Within PBEsol ΔSCF on r2SCAN+rVV10 geometries, an O atom (bonded to Ru, and to O and Hf of the surface) of intact adsorbed RuO4 on bare monoclinic HfO2(001) (coverage 0.95 per nm²) (remark: its lab check passed, but had no case like this; the surface is metastable, as it has a lower form; a bond of the surface opens; less sure, as electrons probably drifted into a level that the hole pulls down) is found to have an O 1s core-level binding energy (CLBE, from the surface's pre-adsorption vacuum level, aligned to one measured peak) of 539.21 eV and a ΔBE(O 1s) vs. the substrate peak of 3.02 eV.

Within HSE06-D3(BJ)//r2SCAN+rVV10, the reaction Sn (adatom) + Ga (top layer) → Sn (top layer) + Ga (adatom) (incorporation of an adatom) on clean (110)-oriented GaAs surface (1.35 nm² simulation cell) (remark: not checked against measurements) is found to have an incorporation energy (negative if favorable) of -0.11 eV.